Calculated properties

* monoclinic HfO2, tantalum–barium defect pair (Ta_Hf–Ba_Hf), total spin moment of 1 μB in the 0 charge state and 0 μB in the -1 charge state, with a metastable structure in the -1 charge state: r²SCAN (remark: one charge is never the lowest (negative U); such barriers missed their lab check, and real ones can be far lower) classical activation energy for electron capture at charge 0, from the CC diagram 0.90 eV
* α-Al2O3 (R-3c), Ni on Al's site, net spin 0 μB at charge +1 and 1 μB at charge 0: r²SCAN (remark: such barriers missed their lab check, and real ones can be far lower) classical barrier for hole capture at charge state 0 (configuration-coordinate diagram) 0.02 eV, Marcus barrier for hole capture in charge state 0 0.01 eV
* β-Ga2O3, vacancy–fluorine defect pair (V_Ga–F_O), Ga site: 4-fold O coordination, mean distance 1.84 Å, O site: 3-fold Ga coordination, mean distance 1.91 Å, net moment 2 μB (q = 0) and 1 μB (q = -1): HSE06 (remark: the carrier changes its orbital on the way; from an extrapolated curve; such barriers missed their lab check, and real ones can be far lower) classical activation energy for electron capture at charge 0, from the CC diagram 0.36 eV
* bixbyite In2O3 (Ia-3), hydrogen–molybdenum defect pair (H_i–Mo_In), 6-fold O-coordinated In site, mean distance 2.19 Å, total magnetic moment 1 μB for q = +3 and 2 μB for q = +2: HISS (remark: the pair isn't bound at some charges; such barriers missed their lab check, and real ones can be far lower) classical activation energy for electron capture at charge +3, from the CC diagram 0.00 eV, activation barrier for capture of an electron at charge +3, Marcus model 0.00 eV